Computed values

Within HSE06, I on S's site in 2H-MoS2 (space group P63/mmc) is found to have a (0/+) defect level above the top of the valence band of 0.99 eV, a (0/+) defect level below the bottom of the conduction band of 0.46 eV, a (-/0) defect level above the top of the valence band of 1.44 eV and a (-/0) defect level below the bottom of the conduction band of 0.01 eV.
The (100) surface of Bi2O2S (space group Pnnm) (ending in O over Bi and S, from the bulk band edges) was studied in HSE06, where its electron affinity equals 3.82 eV.
a (1 1 0)-oriented cubic Al2 O1 Sc6 surface (space group Fm-3m, No. 225) (top layer half a layer of Sc, then Sc2Al2O) was studied in r2SCAN, where its direction-averaged surface stress (tensile positive) equals 1.0 N/m.
Within DD-RSH-CAM, a Se vacancy defect (Vac(Se)) in monoclinic In2 Li2 Se6 Si1 (space group Cc, No. 9) (4a (0.2, 0.26, 0.06)) (remark: further charges may be stable) is found to have a (0/2+) defect level above the top of the valence band of 1.25 eV and a (0/2+) defect level below the bottom of the conduction band of 1.74 eV.
a (1 0 2)-oriented tetragonal ordered Mg0.25Zn0.75S surface (space group I-42m, No. 121) (top layer MgZn3S4, then MgZn3S4) was studied in r2SCAN, where its surface energy equals 0.57 J/m^2.
Within HSE06, a Cd-on-Te antisite (Cd(Te)) in cubic Be1 Cd3 Te4 (space group P-43m, No. 215) is found to have a (+/2+) defect level above the top of the valence band of 1.00 eV, a (+/2+) defect level below the bottom of the conduction band of 1.10 eV, a (0/+) defect level above the top of the valence band of 1.00 eV, a (0/+) defect level below the bottom of the conduction band of 1.09 eV, a (-/0) defect level above the top of the valence band of 1.77 eV and a (-/0) defect level below the bottom of the conduction band of 0.33 eV.
Within HSE06, Ag migration by the interstitial mechanism in SiC (4H, charge +1) (remark: this method missed its lab check) is found to have an Em in the (0 0 1) plane of 0.46 eV.
a (1 1 0)-oriented orthorhombic C2 N7 Pt1 Sr6 surface (space group P21212, No. 18) (top layer 2 Sr, then N, C, Sr, N, 2 N, N, Sr, C, N, 2 Sr, Sr, N, Sr, N and 2 N, from the bulk band edges) was studied in HSE06, where its electron affinity equals 2.10 eV.
a (0 1 0)-oriented monoclinic La2 Ni2 Y3 surface (space group C2/m, No. 12) (top layer La2 Ni2 Y3, then La2 Ni2 Y3) was studied in r2SCAN, where its outward relaxation of surface Ni atoms relative to the slab center equals -0.29 Å and its outward relaxation of surface La atoms relative to the slab center equals 0.05 Å.
Interstitial H in K3BAs2 (space group C2/c) was studied in DD-RSH-CAM, where its (0/+) defect level above the top of the valence band equals 1.10 eV, its (0/+) defect level below the bottom of the conduction band equals 1.71 eV, its (-/0) defect level above the top of the valence band equals 1.30 eV and its (-/0) defect level below the bottom of the conduction band equals 1.51 eV.
a (1 0 1)-oriented tetragonal Ba4 In2 S5 Te2 surface (space group P4/mbm, No. 127) (top layer half a layer of S, then S and BaInS) was studied in r2SCAN+rVV10, where its surface energy equals 0.70 J/m^2.
Within r2SCAN+rVV10 with HSE06 band edges, N on C's site in C22H14 (space group P21) (site 2a at 0.4 0.46 0.58, in equilibrium with the phases into which the crystal would decompose) is found to have a formation energy at the VBM for charge state +1 of 0.21 eV and a formation energy at the VBM for charge state 0 of 1.40 eV.
The (10-10) surface of Sr4Ta2O9 (space group P63/m) (ending in 2 Sr (out of Sr2Ta2) over 2 O, O, O, 2 Ta (out of Sr2Ta2) and 2 O, from the bulk band edges) was studied in r2SCAN, where its electron affinity equals -0.60 eV.
A F interstitial (F(i)) in monoclinic As1 F1 S1 (space group P21/m, No. 11) was studied in DD-RSH-CAM, where its (-/+) defect level above the top of the valence band equals 1.79 eV and its (-/+) defect level below the bottom of the conduction band equals 2.45 eV.
A S interstitial (S(i)) in hexagonal gallium(III) sulfide (space group P61, No. 169) was studied in r2SCAN with HSE06 band edges, where its number of unpaired electrons in the +2 charge state equals 0.00, its number of unpaired electrons in the +1 charge state equals 1, its number of unpaired electrons in the 0 charge state equals 0.00 and its number of unpaired electrons in the -2 charge state equals 0.00.
a (11-20)-oriented rhombohedral Ba3 Cr2 S6 surface (space group R-3c, No. 167) (top layer 2 Ba, then 2 S, from the bulk band edges) was studied in r2SCAN, where its VBM depth below vacuum equals 3.38 eV.
a (0 0 1)-oriented triclinic C12H24MgO2 surface (space group P-1, No. 2) (top layer H, then H2C) was studied in r2SCAN+rVV10, where its outward relaxation of surface H atoms relative to the slab center equals 0.14 Å.
Within r2SCAN with HSE06 band edges, Cl on O's site in wolframite-type ScTaO4 (space group P2/c) (site 4g at 0.24 0.12 0.59) (remark: further charges may be stable) is found to have a number of unpaired electrons in the +1 charge state of 0.00, a number of unpaired electrons in the 0 charge state of 1 and a number of unpaired electrons in the -1 charge state of 0.00.
A S atom occupying a F lattice site (S(F)) in matlockite-type strontium fluorochloride was studied in HSE06, where its (2+/3+) defect level above the top of the valence band equals 0.84 eV, its (2+/3+) defect level below the bottom of the conduction band equals 6.53 eV, its (+/2+) defect level above the top of the valence band equals 1.20 eV, its (+/2+) defect level below the bottom of the conduction band equals 6.17 eV, its (0/+) defect level above the top of the valence band equals 2.74 eV and its (0/+) defect level below the bottom of the conduction band equals 4.63 eV.
A configurationally random alloy of Ca3Ge0.476Sn0.524O (space group Pm-3m, No. 221) was studied in HSE06, where its calculated band gap bowing parameter equals 0.01 eV.
Within HSE06, substitutional Al (Al(B)) in orthorhombic boron (B) (space group Pnnm, No. 58) (Wyckoff site 4g, x = 0.33, y = 0.98, z = 0) is found to have a (+/2+) defect level above the top of the valence band of 0.50 eV, a (+/2+) defect level below the bottom of the conduction band of 1.71 eV, a (0/+) defect level above the top of the valence band of 0.81 eV and a (0/+) defect level below the bottom of the conduction band of 1.41 eV.
Within r2SCAN, monoclinic La5 Rh2 (space group C2/c, No. 15) is found to have a saturation magnetic polarisation Js of 0.033 T and a DOS spin polarization at EF of 8 %.
Within r2SCAN with HSE06 band edges, a Si atom occupying a Sb lattice site (Si(Sb)) in trigonal Al3 Ge2 O14 Sb1 Sr3 (space group P321, No. 150) (growth conditions giving the lowest defect formation energy) (remark: further charges may be stable) is found to have a defect formation energy at mid-gap of 1.74 eV.
A Zr atom occupying a La lattice site (Zr(La)) in triclinic La2W2O9 (Wyckoff 2i, x = 0.34, y = 0.85, z = 0.74, growth conditions giving the defect its lowest formation energy) was studied in r2SCAN with HSE06 band edges (remark: further charges may be stable), where its formation energy at the VBM for charge state +1 equals -2.09 eV and its formation energy at the VBM for charge state 0 equals 1.51 eV.